Simulation summary

## interstitial H near the interface of nitrided SiO2 on the polar faces of 4H-SiC, 1.0 Å into the 4H-SiC from interface 1, the Si face, (0001), of 4H-SiC against nitrided SiO2, bonded to 1 C + 1 Si at charge +1, bonded to 2 Si at charge -1
HISS results
remark: one site in one model; shallow levels aren't counted; its depth differs with its charge
stable charge state in the p-type limit (E_F at the top of the 4H-SiC valence band): 1 e
stable charge q for a Fermi energy at the 4H-SiC conduction-band edge: -1 e